## α-Al2O3, gold dopant on an aluminum site, charge 0, spin 1, about C3 symmetry, nucleus: O with 4 Al at 1.85 to 1.97 Å, 4.75 Å from the atom with the most spin, mean of 3 alike
HSE results
¹⁷O principal hyperfine coupling constant (smallest in magnitude): -0.85 MHz
oxygen-17 hyperfine interaction tensor eigenvalue with the middle absolute value: -0.87 MHz
¹⁷O A-tensor eigenvalue of largest magnitude: -3.41 MHz
core spin-polarisation contribution to A_iso(¹⁷O): 0.61 MHz

## monoclinic HfO2, technetium dopant on a hafnium site, charge +1, spin 1, about C1 symmetry, nucleus: O with 1 Tc at 2.08 Å and 3 Hf at 2.19 to 2.29 Å, 2.08 Å from the atom with the most spin
HSE results
¹⁷O principal hyperfine coupling constant (smallest in magnitude): -2.64 MHz
oxygen-17 hyperfine interaction tensor eigenvalue with the middle absolute value: 4.48 MHz
¹⁷O A-tensor eigenvalue of largest magnitude: -7.91 MHz
core spin-polarisation contribution to A_iso(¹⁷O): 2.20 MHz

## β-Ga2O3 (space group C2/m, No. 12), tin dopant on a gallium site complexed with a carbon dopant on an oxygen site, charge 0, spin 1/2, on the Ga site with 6 O at a mean 2.00 Å and the O site with 3 Ga at a mean 1.87 Å, about Cs symmetry, nucleus: O with 4 Ga at 1.89 to 2.09 Å, 2.98 Å from the atom with the most spin, mean of 2 alike
HSE results
remark: this charge is never the stable one
¹⁷O principal hyperfine coupling constant (smallest in magnitude): -2.87 MHz
oxygen-17 hyperfine interaction tensor eigenvalue with the middle absolute value: -3.02 MHz
¹⁷O A-tensor eigenvalue of largest magnitude: -7.13 MHz
core spin-polarisation contribution to A_iso(¹⁷O): 0.78 MHz